Simulation summary

With r2SCAN+rVV10, we obtain for the (001) surface of Zn2Sn2As3P [C2] a surface energy σ of 0.81 J m-2.
Calculations on the (101) surface of LuMn4Al8 [I4/mmm] with DFT (r2SCAN) yield a surface energy σ of 1.69 J m-2.
With DFT (r2SCAN), we obtain for a (110)-oriented Al2Se3 surface [Cc] (remark: may be polar) a surface energy σ of 0.44 J m-2.
Calculations on a (100)-oriented MgHfN2 surface [I41/amd] with DFT (r2SCAN) yield a surface energy σ of 1.39 J m-2.
With DFT (r2SCAN), we obtain for the (100) surface of MgGa5O8 [F-43m] a surface energy σ of 0.51 J m-2.
With DFT (r2SCAN), we obtain for a (211)-oriented Ti3W13 surface [Amm2] a surface energy σ of 3.56 J m-2.
With DFT (r2SCAN), we obtain for the (31-2) surface of Fe3Pd8 [C2/m] a surface energy σ of 1.59 J m-2.
Calculations on a (10-17)-oriented ScHf2NbCo8 surface [R3m] with DFT (r2SCAN) yield a surface energy σ of 2.46 J m-2.
Calculations on a (112)-oriented Zr2Si surface [I4/mcm] with DFT (r2SCAN) yield a surface energy σ of 2.15 J m-2.
With DFT (r2SCAN), we obtain for the (011) surface of LaZnGe2 [P21/m] a surface energy σ of 0.81 J m-2.
With r2SCAN+rVV10, we obtain for the (411) surface of Sr2Al2O5 [Ima2] (remark: may be polar) a surface energy σ of 1.50 J m-2.
With r2SCAN+U, we obtain for the (111) surface of Ba2NiWO6 [Fm-3m] (remark: may be polar) a surface energy σ of 1.70 J m-2.
With DFT (r2SCAN), we obtain for a (301)-oriented VPt8 surface [I4/mmm] a surface energy σ of 1.81 J m-2.
Calculations on a (201)-oriented Ta2V2C3 surface [C2/m] with DFT (r2SCAN) yield a surface energy σ of 2.31 J m-2.
With r2SCAN+rVV10, we obtain for the (10-10) surface of CsHoTe2 [P63/mmc] a surface energy σ of 0.46 J m-2.
With r2SCAN+rVV10, we obtain for a (11-20)-oriented Ti2Nb3Mo4 surface [P-3m1] a surface energy σ of 2.73 J m-2.